{"formula": "ordered Hf0.5Zr0.5O2", "sg": "#7", "case": "Hf-site Ga (Ga_Hf), an ordered alloy", "xc": "PBE0", "remark": "some electrons of Ga_Hf(-3) may be the host's own; the host may rearrange around Ga_Hf(-3)", "transition level ε(−/3−) measured from the VBM [eV]": 5.69}
{"formula": "Zn2SnO4", "sg": "#65", "case": "(110) facet, Zn-terminated, with O beneath", "xc": "r2SCAN meta-GGA", "outward relaxation of surface Zn atoms relative to the slab center [Å]": -0.37}